DFT results

r2SCAN+rVV10 shifted to the HSE06 gap predicts that NaGaTeSe in Cc has a static index of refraction (electronic only) of 2.45, an ion-clamped dielectric constant of 6.01, a refractive index at a wavelength of 589 nm of 2.67, a birefringence in the long-wavelength limit of 0.168, a double refraction for 589 nm light of 0.188 and a threshold energy for direct absorption of 1 per micrometer of 2.75 eV.
r2SCAN+U shifted to the HSE06 gap predicts that francium sodium molybdenum fluoride (Fr2NaMoF6) in Fm-3m has a static index of refraction (electronic only) of 1.63, an ion-clamped dielectric constant of 2.65, a refractive index at a wavelength of 589 nm of 1.64, an Abbe's number of 63, a threshold energy for direct absorption of 1 per micrometer of 7.46 eV and a calculated absorption onset energy minus bandgap of 2.93 eV.
r2SCAN+rVV10 shifted to the HSE06 gap predicts that potassium cadmium indium bromide (K3CdIn3Br8) in R-3m has a static index of refraction (electronic only) of 1.90, an ion-clamped dielectric constant of 3.61, a refractive index at a wavelength of 589 nm of 1.98, a birefringence in the long-wavelength limit of 0.047, a double refraction for 589 nm light of 0.055 and an Abbe's number of 16.
r2SCAN shifted to the HSE06 gap predicts that Sr2IF3 in C2/m has a static index of refraction (electronic only) of 1.72, an ion-clamped dielectric constant of 2.95, a refractive index at a wavelength of 589 nm of 1.75, a birefringence in the long-wavelength limit of 0.045, a double refraction for 589 nm light of 0.052 and an Abbe's number of 34.
r2SCAN shifted to the HSE06 gap + SOC predicts that Sr2NpO5(OH) in P1 has a static index of refraction (electronic only) of 1.95, an ion-clamped dielectric constant of 3.81, a refractive index at a wavelength of 589 nm of 2.02, a birefringence in the long-wavelength limit of 0.133, a double refraction for 589 nm light of 0.134 and an Abbe's number of 14.
r2SCAN+U shifted to the HSE06 gap gives Ni7UO2(BO4)2(BO3)2 in Pnnm a static index of refraction (electronic only) of 2.03, an ion-clamped dielectric constant of 4.12, a refractive index at a wavelength of 589 nm of 2.12, a birefringence in the long-wavelength limit of 0.023, a double refraction for 589 nm light of 0.052 and a threshold energy for direct absorption of 1 per micrometer of 2.61 eV.
r2SCAN+rVV10 shifted to the HSE06 gap gives C13H14N2O6S in P-1 a static index of refraction (electronic only) of 1.78, an ion-clamped dielectric constant of 3.16, a refractive index at a wavelength of 589 nm of 1.82, a birefringence in the long-wavelength limit of 0.356, a double refraction for 589 nm light of 0.400 and an Abbe's number of 24.
r2SCAN+rVV10 shifted to the HSE06 gap predicts that C9H12N2O7S in P-1 has a static index of refraction (electronic only) of 1.71, an ion-clamped dielectric constant of 2.91, a refractive index at a wavelength of 589 nm of 1.74, a birefringence in the long-wavelength limit of 0.316, a double refraction for 589 nm light of 0.354 and an Abbe's number of 25.